4H-carborundum, Rh_Si defect, 4H polytype, charge 0, spin 1/2, on the hexagonal site of Si, about Cs symmetry, nucleus: C with 4 Si at 1.88 to 1.89 Å, 4.76 Å from the atom with the most spin by HSE06 → principal ¹³C hyperfine coupling constant of smallest magnitude 13.1 MHz, ¹³C hyperfine tensor eigenvalue with the second-largest absolute value 13.1 MHz, principal ¹³C hyperfine coupling constant of largest magnitude 18.7 MHz, part of the ¹³C hyperfine constant a_iso due to core-electron spin polarization -1.74 MHz